Pt2Ni3 [I4/mmm] was studied in PBEsol, where its B0 equals 247 GPa.
HgAlInS2Te2 [C2] was studied in PET-MAD-S 1.6 (machine-learned potential), where its B0 equals 32 GPa.
Li2N2C2SO [No. 6] was studied in rev-vdW-DF2, where its B0 equals 22 GPa.
Within SevenNet-0+D3(BJ) (machine-learned potential), Cd3Zn5S6Te2 [No. 156] is found to have a B0 of 62 GPa.
Hf2TaWCr8 intermetallic [No. 115] was studied in r2SCAN, where its B0 equals 240 GPa.
LaFI2 [R3m] was studied in vdW-DF-cx, where its B0 equals 26 GPa.
Within HSE06+D3, SnTiBr6 (tin titanium bromide) [No. 12] is found to have a B0 of 15 GPa.
Cs2FeSe2 (cesium iron selenide) [No. 72] was studied in PBEsol, where its B0 equals 19 GPa.
Within LDA, KInBiH [P3m1] is found to have a B0 of 23 GPa.
BaCaBi intermetallic [No. 129] was studied in PBEsol, where its B0 equals 27 GPa.
Cu3Co2PtNi2 intermetallic [No. 69] was studied in PET-OMat-S (machine-learned potential), where its B0 equals 173 GPa.
ZrIr2Au intermetallic [No. 123] was studied in r2SCAN (remark: doubtful), where its B0 equals 247 GPa.
PtCo3Al4 intermetallic [No. 229] was studied in PBEsol, where its B0 equals 190 GPa.
YFe2C2 (yttrium iron carbide) [No. 139] (same cell size and shape as LaFe2C2) was studied in r2SCAN, where its B0 equals 103 GPa.
Nb2Cr3Ru [R-3m] was studied in MACE-MPA-0 (machine-learned potential), where its B0 equals 202 GPa.
Within LDA, CsBiS2 (cesium bismuth sulfide) [No. 160] is found to have a B0 of 46 GPa.
CrRh6Pt intermetallic [No. 123] was studied in r2SCAN, where its B0 equals 250 GPa.
Within PET-OMat-S (machine-learned potential), V6NiBi2 [P-62m] (on the lattice of Ti6NiBi2) is found to have a B0 of 59 GPa.
Within PET-OMat-S (machine-learned potential), Fe4Co3PtB4 (iron cobalt platinum boride) [No. 38] is found to have a B0 of 231 GPa.
Within HSE06, In2SnC (indium tin carbide) [No. 194] is found to have a B0 of 75 GPa.
Within r2SCAN, NbIr2Al5 [I4/mmm] (on the lattice of NbNi2Al5) is found to have a B0 of 232 GPa.
Within HSE06, CaCd intermetallic [No. 62] is found to have a B0 of 29 GPa.
ZnTiCl6 (zinc titanium chloride) [No. 225] was studied in PET-MAD-S 1.6 (machine-learned potential), where its B0 equals 46 GPa.
In2AlPAs2 [P3m1] was studied in PET-OMat-S+D3(BJ) (machine-learned potential), where its B0 equals 63 GPa.
Within PET-OMAD-S (machine-learned potential), PtAg3 [P63/mmc] (started as Cmcm) is found to have a B0 of 126 GPa.
Cr2Cu5Ni intermetallic [No. 139] was studied in PBEsol, where its B0 equals 159 GPa.
Within Stillinger-Weber (force field), CdHg3Se4 (cadmium mercury selenide) [No. 160] is found to have a B0 of 52 GPa.
Within SevenNet-l3i5 (machine-learned potential), SrAgTeF [No. 129] is found to have a B0 of 44 GPa.
Within MACE-MPA-0 (machine-learned potential), FePdNi intermetallic [No. 12] is found to have a B0 of 178 GPa.
Within MACE-MPA-0 (machine-learned potential), HfCo2NiSi5 (hafnium cobalt nickel silicide) [No. 156] is found to have a B0 of 169 GPa.
Within SevenNet-l3i5 (machine-learned potential), InAlS2 [C2/c] (remark: doubtful: it relaxed to a cell whose proportions differ from the given one's by over 8%) is found to have a B0 of 12 GPa.
Within MACE-MPA-0 (machine-learned potential), Na2ThAs2 (sodium thorium arsenide) [No. 164] is found to have a B0 of 47 GPa.